Computed values

| formula | system | theory | remark | result |
|---|---|---|---|---|
| an N vacancy with added H near the interface of h-BN on monolayer WSe2 | 1.9 Å into the h-BN from interface 1 | HISS | one site in one model; includes a wider rearrangement of the stack; its depth differs with its charge; not checked against measurements | passivation energy relative to molecular H2, EF at mid-gap of single-layer WSe2, negative when exothermic -0.80 eV |
| P on Si's site with added H near the interface of Si4O5N2 on Si(001) | 1.0 Å into the Si from interface 1 | r²SCAN | one site in one model; not checked against measurements | passivation energy E_pass vs. molecular H2 (EF = Ev + Eg/2 of Si, exothermic if negative) -0.21 eV |
| Ga-site Sn with added H close to the a-Al2O3/a-InGaZnO4 interface | 2.5 angstroms inside the InGaZnO4 (amorphous) from interface 2 | HISS | one site in one model; not checked against measurements | defect passivation energy, H2 molecule reference, mid-gap Fermi level of amorphous InGaZnO4 (negative = energy released) -1.78 eV |
| H-decorated V_P near the interface of In0.5Ga0.5As grown pseudomorphically on InP(001) | d_int = 2.3 Å (in InP, from interface #1) | r²SCAN | one site in one model; not checked against measurements | energy of reaction for passivation, with the atomic chemical potential fixed by H2 molecules and EF at the centre of the In0.5Ga0.5As band gap (negative if energy is released) 0.07 eV |